DFT results

Within r2SCAN, substitutional Ag on the Mo site in amorphous MoN (mean over sites) (remark: not checked against measurements; a learned potential made the glass; other atoms move most in some hops; some hops end in hardly any well; only 2 sites gave a value; sites were chosen for an easy hop of the host's atom) is found to have a barrier to hop into a neighbouring Mo vacancy of 0.34 eV.
Within RPBE on r²SCAN geometries, Al on Mo's site in amorphous MoN (mean over sites) (remark: not checked against measurements; a learned potential made the glass; sites were chosen for an easy hop of the host's atom) is found to have a barrier to hop into a neighbouring Mo vacancy of 0.77 eV.
Within PBEsol on r²SCAN geometries, substitutional Ru on the Mo site in amorphous Mo2C (mean over sites) (remark: not checked against measurements; a learned potential made the glass; sites were chosen for an easy hop of the host's atom) is found to have a barrier to hop into a neighbouring Mo vacancy of 0.88 eV.
substitutional Rh on the Mo site in amorphous MoN (mean over sites) was studied in RPBE on r²SCAN geometries (remark: not checked against measurements; a learned potential made the glass; sites were chosen for an easy hop of the host's atom), where its barrier to hop into a neighbouring Mo vacancy equals 0.78 eV.